Simulation summary

## Ba2Pt4Sn3As (space group No. 115)
r²SCAN results
As quadrupolar coupling magnitude: 71.9 MHz
highest As NQR frequency: 36.0 MHz

## ZnSc4Se2S (space group P2/m)
r²SCAN results
450 nm reflectance: 35 %
550 nm reflectance: 41 %
633 nm reflectance: 44 %
650 nm reflectance: 46 %

## Mg3Au4Sn (space group No. 229)
r²SCAN results
unscreened plasma energy of the conduction electrons: 7.89 eV
energy of the lowest plasmon mode: 10.30 eV
LSPR quality factor −ε′/ε″ (λ = 633 nm): 2.0
αs (opaque sample): 15 %
luminous transmittance of a 10 nm thick film: 22 %
mean imaginary part of the interband dielectric function from 800 to 2500 nm: 53

## YNi4Sn12 (space group Im-3)
r²SCAN results
interband ε2 at 0.5 eV: 111
interband ε2 at 0.75 eV: 67
interband ε2 at 1 eV: 51
interband ε2 at 1.25 eV: 54
interband ε2 at 1.5 eV: 42
interband ε2 at 2 eV: 33

## YCuZrS4 (space group No. 74)
r²SCAN results
electron effective mass for density of states calculations: 0.21 m0
effective density of states at the conduction band edge at room temperature: 2.5e+18 cm⁻³
energy offset of the second conduction band from the first: 0.46 eV
valence-band hole effective mass: 0.57 m0
hole DOS mass mdh: 0.70 m0
effective density of states at the valence band edge at room temperature: 1.5e+19 cm⁻³

## TbBiNi2O6 (space group No. 146)
r2SCAN+U shifted to the HSE06 gap results
remark: 4f levels left out
calculated energy difference ΔE (absorption onset minus band gap): 0.36 eV
direct absorption onset at α = 10 μm⁻¹: 3.05 eV
α at 589 nm (direct transitions only): 0.00 per μm
ideal solar cell efficiency η (thickness L = 0.5 μm, direct absorption): 10.6 %

## BaSrAg2O4 (space group No. 139)
r²SCAN results
Fermi-level density of states: 0.15 per eV per atom

## SrMg2Sn2 (space group P21/m)
r²SCAN results
Fermi-level density of states: 0.13 per eV per atom

## K6SnI8 (space group No. 225)
HSE06 results
calculated minimum direct band gap: 3.77 eV
bandgap calculated with spin–orbit coupling (SOC): 3.52 eV
calculated direct gap Eg,dir with spin-orbit coupling included: 3.62 eV

## Cs3Mn2I8 (space group No. 166)
r2SCAN+U+rVV10 results
calculated VBM–CBM gap: 0.00 eV

## Sr2Rh2Si (space group No. 15)
r²SCAN results
interband ε2 at 0.5 eV: 41
interband ε2 at 0.75 eV: 25
interband ε2 at 1 eV: 22
interband ε2 at 1.25 eV: 21
interband ε2 at 1.5 eV: 17
interband ε2 at 2 eV: 17

## Rb3AgPb2F9 (space group P-3m1)
r²SCAN results
average partial charge on rubidium by Bader partitioning: 0.92 e
average partial charge on silver by Bader partitioning: 1.05 e
average partial charge on lead by Bader partitioning: 1.66 e
average partial charge on fluorine by Bader partitioning: -0.79 e